Sn4PbTe5 (C2/m)
functional: r2SCAN
remark: doubtful: the gap is so narrow that the bands may be inverted
mean electron effective mass: 0.12 m_e

Pd2Au3In3 (P-62m)
functional: AM05
remark: doubtful: it includes the strain energy of another functional's geometry
formation energy: -0.3 eV/atom

SrSc2O4 (Pnma)
functional: HSE06
lowest optical phonon at the zone centre (negative if imaginary): 89.21 cm⁻¹

Ca3SeC3 (P-6m2)
functional: SG4
volume: 19 Å³/atom